{"formula": "an O vacancy with added 2 H near the interface of Al2SiO5 on GaN(0001)", "case": "0.8 Å into the amorphous Al2SiO5 from interface 1, the Ga face, (0001), of GaN against Al2SiO5", "xc": "HSE06 hybrid DFT", "remark": "one site in one model; a lower structure may be missing; the passivant doesn't stay bonded at the defect; its depth differs with its charge; not checked against measurements", "E_b relative to 2 isolated H atoms (E_b > 0 if bound), E_F at the valence band maximum of GaN [eV]": 8.57}
{"formula": "a regular Sn-Al bond with added 2 H near the interface of amorphous Al2O3 on SnO(001)", "case": "0.7 Å into the SnO from interface 1", "xc": "r2SCAN+rVV10", "remark": "one site in one model; not checked against measurements", "total binding energy with respect to 2 isolated H atoms (positive = stable), with the charge state held at 0 [eV]": 3.44}